First-principles data

[rev-vdW-DF2] the reaction Al(MeCp)Cl2* → Al(MeCp)Cl* + Cl* on Al-terminated D023-ZrAl3(110) (remark: this method missed its lab check): activation energy from the adsorbed reactant = 0.07 eV, transition-state energy referenced to the vapor-phase reactant = -2.32 eV
[r2SCAN ΔSCF on HSE06 geometries] SiO2/Si3N4 stack, N atom (bonded to 2 Si at 1.66 to 1.70 Å and 1 As at 2.04 Å; bonded to the added As; 1.8 Å into the amorphous Si3N4 from the interface) at a Si dangling bond (backed by two N and one O) with As in place of the Si (charge 0; 0.4 Å into the amorphous Si3N4 from the interface) in a stack (remark: atoms' shifts narrowly missed their lab check; one small model of the interface): N 1s CLS vs. mean BE inside defect-free a-Si3N4 = -0.14 eV
[harmonic transition-state theory on r2SCAN+rVV10//rev-vdW-DF2] the reaction Hf(CH3)2Cp2* + H* → Hf(CH3)Cp2* + CH4* on Hf/N-terminated HfN(100) (remark: the same calculation in rev-vdW-DF2 missed its lab check on barriers; further bonds break past the saddle): log10 of the backward rate constant in site⁻¹ s⁻¹ at 300 °C and unit coverages = -8.1
[PBE0-D4//rev-vdW-DF2] solid Lu(C2H12B2N)3(thf) (C2H12B2N has SMILES [BH3-][N+]([BH3-])(C)C), molecular crystal, space group P21/c, 4 formula units per primitive cell (remark: the same calculation in rev-vdW-DF2 missed its lab check on differences between like compounds): solid-to-gas enthalpy change at 298 K = 124.5 kJ/mol
[PBEsol on r2SCAN+rVV10 geometries] unsupported (112) nanosheet comprising 8 cationic layers of t-HfO2 (P42/nmc), reference cell for hkl: 3.6 × 3.6 × 5.2 Å, adsorbate loading per face: 1 NH3 per 36 Å² (remark: not checked against measurements; the bare film is only metastable; it may have no barrier to the lower form; only metastable): energy of adsorption on the initially bare film, per NH3 (negative when energetically favoured) = -1.756 eV
[rev-vdW-DF2] CH3CHOH(ads) → CH3CHO(ads) + H(ads) on the Ni(111) surface: stretched O-H bond length in the TS geometry (bond breaking) = 1.40 Å, ν‡ (magnitude of the imaginary frequency, fixed slab) = 1220 cm⁻¹, net Bader charge of the adsorbate at the transition state = -0.29 e, zero-point vibrational energy correction to the forward reaction barrier = -0.23 eV
[r2SCAN+rVV10] clean Ru(10-10) surface after uptake of 4.4 Br atoms/nm², reaction Br(g) → Br(surface), 0.92 nm² supercell (remark: this method missed its lab check; r2SCAN+rVV10's magnetism here may be an artefact): coverage-averaged reaction energy, 0 → this coverage = -3.92 eV
[optB88-vdW//rev-vdW-DF2] SiCl adsorbed on Co/Si-terminated CoSi(100) precovered with 13.7 Si per nm², 1.17 nm² cell (remark: the same calculation in rev-vdW-DF2 missed its lab check on clean surfaces; the surface itself rearranges): formation energy E_f with respect to gaseous SiH4, HCl and H2 = -1.28 eV, weakening of adsorption relative to the clean surface (positive if weaker) = 0.12 eV
[HSE06 on r2SCAN geometries] amorphous In-Ga-Zn-O (In:Ga:Zn = 3:1:1), O atom (bonded to 3 In and 1 Ga; 2.56 Å from the defect) at interstitial H (charge -1; as a hydroxyl; nearest metals In at 2.6 Å, Zn at 2.8 Å, In at 2.8 Å, In at 2.9 Å and In at 3.0 Å) (remark: such values missed their lab check; a learned potential made the glass; it may ionize in a larger cell; metals trap two of the electrons, and in HSE06 such forms are almost never as stable as charge +1; includes a lasting rearrangement of the glass; the sign means little, as η is near 1): NQCC C_Q for ¹⁷O = -1.50 MHz
[r2SCAN + T-matrix and Boltzmann transport] rhombohedral ZnInGaO4 [#160], Er incorporated on the Zn sublattice, ordered host, 1×10²⁰ defects per cm³ in charge state +1, at 300 K, within the RTA, excluding free-carrier scattering (remark: this method missed its lab check on dopants that give free carriers; the defect's scattering is probably a little low; the real, disordered material conducts heat much less well): phonon MFP at 50% thermal conductivity accumulation = 160 nm
[B2GP-PLYP-D3(BJ)//ωB97X-D3(BJ)] gaseous SiH2(PH3), name: dihydrido(phosphine)silicon (remark: not checked against measurements): adiabatic electron affinity (AEA) with the anion as a loose complex of fragments = 0.14 eV, VDE of the anion (dissociated into weakly bound fragments) = 1.11 eV
[RPBE] intergranular diffusion of Nb along the Σ5 (210)[001] symmetrical tilt boundary in fcc Rh (remark: the same calculation in r2SCAN missed its lab check): Nb_Rh–V_Rh pair migration barrier along [001] = 1.09 eV, Nb_Rh–V_Rh pair migration barrier along [1-20] = 1.33 eV, migration energy of the Nb interstitial or interstitialcy along [001] = 1.12 eV, migration energy of the Nb interstitial or interstitialcy along [1-20] = 1.37 eV
[DD-r2SCAN] 4H-SiC [P63mc], Si on C's site next to interstitial O, on the hexagonal site of C, net spin 1 μB at charge -1 and 0 μB at charge -2 (remark: one charge is never the lowest (negative U); such values missed their lab check): full width at half maximum of the emission band at 0 K for hole capture at charge -2 = 0.41 eV
[LAK] N at O's lattice site in an m-HfO2(010) stack between Mo(110) electrodes, interface #1, 4.4 Å from the electrode's outermost atomic layer, in the monoclinic phase of HfO2, CN = 3 (Hf), 9.4×10¹³/cm² (remark: one site in one model): Bader electron transfer from the defect to the electrode = -0.26, net atomic charge of N from Bader analysis = -1.70 e
[r2SCAN+rVV10] vacancy-compensated Mg-doped HfO2 in the antipolar Pbca structure, 6.25% Mg on cation sites, 3.12% V_O on O sites, epitaxial constraint: polar phase (111), biaxial strain 0%, orientation of lowest energy for this phase, 1 SQS, Hf30Mg2O62: volume/cation = 33.03 Å³, σin-plane, mean (+ tensile, − compressive) = 2.2 GPa
[rev-vdW-DF2] bilayer of GaSe-type Ga2SSe (S-Ga-Ga-Se from the bottom) in AbbA AccA stacking, atomic planes listed from the bottom, A/B/C for anions and a/b/c for cations (remark: not checked against measurements): potential step (top vacuum minus bottom vacuum) = 530.3 mV
[PBEsol on r2SCAN+rVV10 geometries] a shorted capacitor of polar (Pca21) ZrO2 (001) between Ti-ended TiN(111) electrodes, 8 cation planes thick, rock-salt TiN strained to fit the film, abrupt single-domain model, polarization counted from cubic fluorite, with 1/2 O added and 1/2 H added for each outermost cation at its top interface, at the top electrode (remark: the same calculation in r2SCAN+rVV10 missed its lab check; a band edge is near the Fermi level in r2SCAN+rVV10, so carriers may spill into the film; electrons in the film probably pin an interface's barrier; includes any change in the interface's bonding): ΔΦB for electrons (P away from electrode − P toward electrode) = 0.11 eV
[PBEsol on r2SCAN geometries] V atom inserted into amorphous W50Si20N30, starting positions at the largest voids, after relaxation, mean over sites (remark: not checked against measurements; a learned potential made the glass; the glass settled further at some sites): solution energy referenced to bulk V = -1.05 eV
[HSE06 hybrid DFT] zincblende ZnS, Si_i diffusion, path: the lowest for long-range travel, charge 0 (remark: a rival form or path lies close; not checked against measurements): migration volume (positive if pressure raises the barrier) = -2.4 Å³, dE_m/dε for in-plane biaxial strain, (001) plane (ε > 0 in tension, min. over orientations) = -1 meV/%, highest slope of migration energy vs. tensile biaxial strain in the (001) plane among hop orientations = 30 meV/%, lowest (signed) strain coefficient of the migration energy among orientations, under uniaxial tension along [110] = -32 meV/%, largest (most positive) strain coefficient of the migration energy among orientations, under uniaxial tension along [110] = 62 meV/%
[HSE06 on r2SCAN+rVV10 geometries] polar orthorhombic (Pca21) HfO2 with Sr on 6.25% of the cation sites and compensating vacancies on 3.12% of the O sites, (111) film at +2% biaxial strain, one quasi-random Hf30Sr2O62 cell, uniform polarization reversal with oxygen crossing the cation planes, through Pbcm (remark: the polar phase is strongly distorted): calculated bandgap energy (at the transition state) = 5.02 eV
[ωB97X-D3(BJ)] gaseous Mo(vtms)(CO)5⁻, doublet, in loosely held pieces, anion of: pentacarbonyl(vinyltrimethylsilane)molybdenum: vibrational zero-point energy = 5.304 eV
[rev-vdW-DF2//r2SCAN+rVV10] diamond(001)-2×1, clean, neutral N atom on C's site, 1.01 nm² supercell (remark: r2SCAN+rVV10 missed its lab check; a carrier lies partly on the slab's underside; a structure isn't fully relaxed; includes a rearrangement of the surface; its electronic state is in doubt; the reference's carrier lies at the surface, so it depends on that one's depth): third-layer segregation energy under a dimer row, referenced to the ninth layer, negative if favourable = -1.85 eV
[DD-r2SCAN] sapphire (Al2O3), Te incorporated on the O sublattice, N↑ − N↓ equivalent to 0 μB at q = +6 and 1 μB at q = +5 (remark: it has rearranged away from the named sites; the same atoms are lower as another defect; an unsure charge correction; such barriers missed their lab check, and real ones can be far lower): ΔEb for hole capture, q = +5 (classical, from potential energy curves along the configuration coordinate) = 0.12 eV, Eb (Marcus), hole capture, q = +5 = 0.01 eV
[r2SCAN meta-GGA] amorphous In2O3, O atom (bonded to 4 In; 3.50 Å from the defect) at interstitial H (charge +1; as a hydroxyl; nearest metals In at 2.7 Å, In at 2.7 Å, In at 2.7 Å, In at 3.2 Å and In at 3.8 Å) (remark: such values missed their lab check; a learned potential made the glass; the structure isn't a minimum in HSE06): NQCC C_Q for ¹⁷O = 2.28 MHz, quadrupolar asymmetry = 0.59